Within TM, HgBeS2(010) (space group Pmn21) (15.3 Å thick film) is found to have an electron affinity χ of 4.06 eV.

Within r2SCAN, BiKSSe(11-20) (space group R3m) (4.2 Å thick film) is found to have an electron affinity χ of 2.11 eV.

Within HISS, the (110) surface of CaC4O4 (space group I41/amd) (4.9 Å film) is found to have an electron affinity χ of 2.47 eV.

An ultrathin sheet of ScSiTe3 (space group P-31m) (1L nanosheet) was studied in rev-vdW-DF2, where its electron affinity χ equals 4.90 eV.

Within PBEsol, ZnCdBeTe3(11-20) (space group P3m1) (4.3 Å thick film) is found to have an electron affinity χ of 3.10 eV.

anti-CdCl2-type Cs2O(11-20) (6.2 Å thick film) was studied in PBEsol, where its electron affinity χ equals 1.55 eV. Experimentally, Cs2O (R-3m) has an electron affinity of 0.6 eV.

AgSrTeF(100) (space group P4/nmm) (6.4 Å thick film) was studied in PBEsol, where its electron affinity χ equals 2.69 eV.

GeSi5(0001) (space group R32) (12.7 Å film with H-terminated surfaces) was studied in HSE06, where its electron affinity χ equals 3.55 eV.

Within HSE06, TiCaF6(001) (space group Fm-3m) (16.5 Å thick film) is found to have an electron affinity χ of 4.07 eV.

Within r2SCAN, AuAgK2Te2(11-20) (space group P-6m2) (7.0 Å thick film) is found to have an electron affinity χ of 2.85 eV.

Within LDA, an ultrathin sheet of Mn2MgO8 (space group P-3m1) (2 monolayers) is found to have an electron affinity χ of 6.96 eV.

ZrCa2O4(100) (space group Pbam) (5.7 Å thick film) was studied in HSE06, where its electron affinity χ equals 2.84 eV.

ordered In0.75Ga0.25As(11-20) (space group P3m1) (10.5 Å thick film) was studied in rev-vdW-DF2, where its electron affinity χ equals 4.35 eV.

Cr2CaSrO8(100) (space group I-4m2) (3.7 Å thick film) was studied in HSE06, where its electron affinity χ equals 3.62 eV.

The (001) surface of HfSn2GeO8 (space group Immm) (10.0 Å film) was studied in LAK, where its electron affinity χ equals 5.63 eV.

Within HISS, NiRb2Cl5(100) (space group I4mm) (14.1 Å thick film) is found to have an electron affinity χ of 6.04 eV.

Within HSE06, CuLaSrSe3(010) (space group P21/m) (8.2 Å thick film) is found to have an electron affinity χ of 2.68 eV.

AlGa3SeTe5(010) (space group Cm) (6.2 Å thick film) was studied in r2SCAN+rVV10, where its electron affinity χ equals 4.17 eV.

Within mBEEF, AlInTe3(001) (space group P21/c) (11.1 Å thick film) is found to have an electron affinity χ of 4.38 eV.

Within r2SCAN, orthorhombic AlGdO3(100) (5.3 Å thick film) is found to have an electron affinity χ of 2.21 eV.

Within PBEsol, RbBS3(001) (space group P21/c) (8.4 Å thick film) is found to have an electron affinity χ of 2.56 eV.

Sc2Sr2BaO6(101) (space group I4/mmm) (8.0 Å thick film) was studied in r2SCAN+D3(BJ)-ATM, where its electron affinity χ equals 1.33 eV.

CaO2(001) (space group Immm) (9.1 Å thick film) was studied in r2SCAN, where its electron affinity χ equals 1.73 eV.

GeTe2(110) (space group I-42d) (20.5 Å thick film) was studied in HSE06, where its electron affinity χ equals 4.66 eV.